Computed values

DFT (r2SCAN) run on copper (Cu) [#225], pair of W atoms, each substituting for Cu,, separated by 4.42 Å, their lattice sites by 4.37 Å, 2 host atoms adjacent to both, 108-site supercell finished: relaxation volume change ΔV_rel on pairing = 0.0 Å^3, maximum host-atom displacement = 0.05 Å, W Bader charge = 0.56 e, nearest W–Cu separation = 2.56 Å, off-centre shift of tungsten relative to its lattice site = 0.02 Å